Simulation summary

| formula | method | d(Sn–Cl) of the new bond in the first product [Å] | Mayer bond order between the newly bonded Sn and Cl atoms in the first product | Hirshfeld charge of Sn in the first product [e] | distance between the newly bonded Si and C atoms in the second product [Å] | Mayer bond index for the Si-C bond formed in the second product | Si Hirshfeld charge (product 2) [e] |
|---|---|---|---|---|---|---|---|
| gas-phase ligand exchange between Sn(CH3)4 and SiCl(CH3)3 to form Sn(CH3)3Cl and Si(CH3)4 | ωB97X-D3(BJ) | 2.35 | 0.91 | 0.54 | 1.88 | 1.12 | 0.39 |